DFT results

Compound; Symmetry; Method; Result
PdAu3Zn; #2; DFT (r2SCAN); "elastic stiffness constant C11 191 GPa; elastic stiffness constant C12 122 GPa; elastic stiffness constant C13 141 GPa; elastic stiffness constant C22 195 GPa; elastic stiffness constant C23 133 GPa; elastic stiffness constant C33 189 GPa"
Ca2NiMnO6; #149; r2SCAN+U; "elastic stiffness constant C11 173 GPa; elastic stiffness constant C12 86.1 GPa; elastic stiffness constant C13 62.0 GPa; elastic stiffness constant C33 323 GPa; elastic stiffness constant C44 56.3 GPa; elastic stiffness constant C15 0.9 GPa"
Re2SeS3; #2; r2SCAN+rVV10; "elastic stiffness constant C44 11.3 GPa; elastic stiffness constant C55 10.5 GPa; elastic stiffness constant C66 89.2 GPa; elastic stiffness constant C14 0.5 GPa; elastic stiffness constant C15 0.2 GPa; elastic stiffness constant C16 6.1 GPa"
Y5Ga4; #12; DFT (r2SCAN); "elastic stiffness constant C11 100 GPa; elastic stiffness constant C12 50.1 GPa; elastic stiffness constant C13 34.3 GPa; elastic stiffness constant C22 114 GPa; elastic stiffness constant C23 47.4 GPa; elastic stiffness constant C33 113 GPa"
La2NiS; #63; DFT (r2SCAN); "elastic stiffness constant C44 26.0 GPa; elastic stiffness constant C55 54.7 GPa; elastic stiffness constant C66 10.2 GPa"
KCu4Se3; P4/mmm; DFT (r2SCAN); "elastic stiffness constant C11 79.9 GPa; elastic stiffness constant C12 18.5 GPa; elastic stiffness constant C13 38.5 GPa; elastic stiffness constant C33 59.7 GPa; elastic stiffness constant C44 17.0 GPa; elastic stiffness constant C66 11.8 GPa"
Ag2ZrTe3; C2/m; r2SCAN+rVV10; "elastic stiffness constant C44 20.0 GPa; elastic stiffness constant C55 21.0 GPa; elastic stiffness constant C66 8.7 GPa; elastic stiffness constant C15 5.1 GPa; elastic stiffness constant C25 7.6 GPa; elastic stiffness constant C35 7.3 GPa"
La15GdO24; C2; DFT (r2SCAN); "elastic stiffness constant C11 180 GPa; elastic stiffness constant C12 95.9 GPa; elastic stiffness constant C13 81.8 GPa; elastic stiffness constant C22 165 GPa; elastic stiffness constant C23 97.6 GPa; elastic stiffness constant C33 183 GPa"
YVSe4; #2; r2SCAN+rVV10; "elastic stiffness constant C24 0.0 GPa; elastic stiffness constant C25 -1.0 GPa; elastic stiffness constant C26 -2.8 GPa; elastic stiffness constant C34 1.3 GPa; elastic stiffness constant C35 2.2 GPa; elastic stiffness constant C36 1.0 GPa"
Cs2CuAuI6; #139; r2SCAN+rVV10; "elastic stiffness constant C11 28.4 GPa; elastic stiffness constant C12 12.9 GPa; elastic stiffness constant C13 6.1 GPa; elastic stiffness constant C33 33.0 GPa; elastic stiffness constant C44 5.2 GPa; elastic stiffness constant C66 10.7 GPa"
Er2SiO4S; #64; DFT (r2SCAN); "elastic stiffness constant C44 66.2 GPa; elastic stiffness constant C55 59.9 GPa; elastic stiffness constant C66 56.4 GPa"
La2Ni7Al3; #10; DFT (r2SCAN); elastic stiffness constant C46 3.9 GPa
Ba2Zn3In2; C2/m; DFT (r2SCAN); "elastic stiffness constant C44 10.8 GPa; elastic stiffness constant C55 11.0 GPa; elastic stiffness constant C66 19.6 GPa; elastic stiffness constant C15 -2.5 GPa; elastic stiffness constant C25 5.0 GPa; elastic stiffness constant C35 -9.4 GPa"
KNd(SO4)2; #14; DFT (r2SCAN); elastic stiffness constant C46 -3.5 GPa
Cr2TiTe4; #12; r2SCAN+rVV10; elastic stiffness constant C46 6.9 GPa
Ni2CuSi4; #166; DFT (r2SCAN); "elastic stiffness constant C11 245 GPa; elastic stiffness constant C12 136 GPa; elastic stiffness constant C13 70.1 GPa; elastic stiffness constant C33 324 GPa; elastic stiffness constant C44 58.1 GPa; elastic stiffness constant C14 0.9 GPa"
Ba2VSe3F2; #62; DFT (r2SCAN); "elastic stiffness constant C11 70.4 GPa; elastic stiffness constant C12 35.4 GPa; elastic stiffness constant C13 20.0 GPa; elastic stiffness constant C22 71.5 GPa; elastic stiffness constant C23 35.0 GPa; elastic stiffness constant C33 57.3 GPa"
KYBeF6; P21/m; DFT (r2SCAN); "elastic stiffness constant C11 77.3 GPa; elastic stiffness constant C12 48.2 GPa; elastic stiffness constant C13 24.8 GPa; elastic stiffness constant C22 124 GPa; elastic stiffness constant C23 46.6 GPa; elastic stiffness constant C33 71.5 GPa"
SrLa5Se6; #12; r2SCAN+rVV10; "elastic stiffness constant C44 59.2 GPa; elastic stiffness constant C55 58.7 GPa; elastic stiffness constant C66 39.4 GPa; elastic stiffness constant C15 -27.6 GPa; elastic stiffness constant C25 28.0 GPa; elastic stiffness constant C35 0.1 GPa"
BaMg2Cu2; #12; DFT (r2SCAN); "elastic stiffness constant C11 51.7 GPa; elastic stiffness constant C12 20.2 GPa; elastic stiffness constant C13 19.1 GPa; elastic stiffness constant C22 58.0 GPa; elastic stiffness constant C23 29.2 GPa; elastic stiffness constant C33 67.4 GPa"
Ga3AsTeSe2; #8; r2SCAN+rVV10; "elastic stiffness constant C11 96.1 GPa; elastic stiffness constant C12 10.6 GPa; elastic stiffness constant C13 21.8 GPa; elastic stiffness constant C22 103 GPa; elastic stiffness constant C23 30.3 GPa; elastic stiffness constant C33 91.5 GPa"
CrMnB; Fddd; DFT (r2SCAN); "elastic stiffness constant C44 188 GPa; elastic stiffness constant C55 181 GPa; elastic stiffness constant C66 180 GPa"
Sr2CaZn2Ge2; #166; r2SCAN+rVV10; "elastic stiffness constant C11 110 GPa; elastic stiffness constant C12 19.1 GPa; elastic stiffness constant C13 13.9 GPa; elastic stiffness constant C33 55.6 GPa; elastic stiffness constant C44 11.9 GPa; elastic stiffness constant C14 2.2 GPa"
LiBaYS3; #63; DFT (r2SCAN); "elastic stiffness constant C44 12.4 GPa; elastic stiffness constant C55 38.4 GPa; elastic stiffness constant C66 40.0 GPa"